{"formula": "β-Si3N4(0001) with 6.0 OH and 6.0 NH per nm²", "case": "reaction O-[C3H9Si]* + Hf(NMe2)4 → O-Hf(NMe2)3* + [C3H9Si]NMe2 (Hf(NMe2)4 = tetrakis(dimethylamido)hafnium) at a full inhibitor layer of (dimethylamino)trimethylsilane (bound by SiMe3(NMe2) + H* → SiC3H9* + C2H7N; 2.0 per nm²), less one molecule per cell,, 1.50 nm² cell", "xc": "HSE06-D3(BJ)//r²SCAN+rVV10", "remark": "not checked against measurements; the slab has a lower form", "E(adsorbed products) − E(separated reactants) [eV]": -1.24}
{"formula": "reaction WCp2* + H* → W(Cp)* + CpH* on W(110)", "xc": "rev-vdW-DF2", "remark": "this method puts whole depositions too far uphill", "reaction energy for separately adsorbed reactants and products [eV]": 0.73}
{"formula": "phosphosilicate glass with one P to eight Si (modelled as Si32P4O74)", "case": "reaction P-O + H2O → P-OH + H-O of one molecule with one P-O bond, lowest found in a search over such bonds", "xc": "r²SCAN on r²SCAN+rVV10 geometries", "remark": "the same calculation in r2SCAN+rVV10 missed its lab check on reaction energies; the glass is a bond-switching model", "reaction energy relative to the gas-phase molecule and the pristine glass (negative = exothermic) [eV]": -0.62}
{"formula": "loss of the cyclic CCHCHCHCHCH ligand from adsorbed Ru(cyclo-CCHCHCHCHCH) to the Ru(0001) surface, leaving Ru*", "xc": "optB88-vdW//rev-vdW-DF2", "remark": "this method puts whole depositions too far uphill", "reaction energy for separately adsorbed reactants and products [eV]": 0.10}
{"formula": "reaction cyclo[C(CHC)CCHCHCH]* → cyclo[C(CHC)CCCHCH]* + H* on Al-terminated RuAl(100)", "xc": "rev-vdW-DF2", "remark": "not checked against measurements", "reaction energy for separately adsorbed reactants and products [eV]": 0.33}
{"formula": "SiO₂ (amorphous, dried, strained exposed Si, 1.4 free OH/nm²)", "case": "reaction GeH4 → GeH3* + H* (opening one of the surface's Si-O bonds), slab cell with a surface area of 1.45 nm²", "xc": "r²SCAN+rVV10", "remark": "not checked against measurements; one patch of a glass that a learned potential made; the slab has a lower form", "E(adsorbed products) − E(separated reactants) [eV]": -1.10}
{"formula": "clean (100)-oriented TiN surface", "case": "reaction [C2H6N]* + Mo(C6H6)2 → [C2H6N]Mo(C6H6)* + C6H6 at a full inhibitor layer of bis(dimethylamino)dimethylsilane (bound by SiMe2(NMe2)2 → SiC4H12N* + C2H6N*; 1.1 per nm²), slab cell with a surface area of 1.78 nm²", "xc": "r²SCAN+rVV10", "remark": "not checked against measurements; a structure isn't fully relaxed; other bonds change too", "reaction energy from the separated reactants to the separated products [eV]": -0.37}
{"formula": "loss of one Br atom from adsorbed AlBrCl₃ to the surface, forming AlCl₃* and Br*, on Al-terminated Al₃Ta(110)", "xc": "optB88-vdW//rev-vdW-DF2", "remark": "this method puts whole depositions too far uphill", "reaction energy for separately adsorbed reactants and products [eV]": -0.28}